Calculated properties

Formula	Symmetry	Functional	Bulk modulus K [GPa]
Tl$_{3}$SbS$_{3}$	#160	DFT-r2SCAN	18